Calculated properties

amorphous W$_2$N with one W atom replaced by Li, avg. over sites by RPBE on r2SCAN geometries (remark: not checked against measurements; a learned potential made the glass; some hops differ from the host atom's; sites were chosen for an easy hop of the host's atom) → binding energy to a neighbouring W vacancy (positive if they attract) 0.12 eV, activation energy of the vacancy hop relative to W's own (barrier difference less binding) -1.61 eV
amorphous W$_2$C with one W atom replaced by Mo, avg. over sites by PBEsol on r2SCAN geometries (remark: not checked against measurements; a learned potential made the glass; sites were chosen for an easy hop of the host's atom) → binding energy to a neighbouring W vacancy (positive if they attract) 0.00 eV, barrier to hop into a neighbouring W vacancy 0.72 eV, activation energy of the vacancy hop relative to W's own (barrier difference less binding) -0.06 eV
amorphous W$_{50}$Si$_{20}$N$_{30}$ with one W atom replaced by Ru, avg. over sites by DFT (r2SCAN) (remark: not checked against measurements; a learned potential made the glass; sites were chosen for an easy hop of the host's atom) → binding energy to a neighbouring W vacancy (positive if they attract) 0.22 eV, barrier to hop into a neighbouring W vacancy 1.31 eV, activation energy of the vacancy hop relative to W's own (barrier difference less binding) -0.36 eV
amorphous W$_2$N with one W atom replaced by Sb, avg. over sites by RPBE on r2SCAN geometries (remark: not checked against measurements; a learned potential made the glass; sites were chosen for an easy hop of the host's atom) → binding energy to a neighbouring W vacancy (positive if they attract) 0.71 eV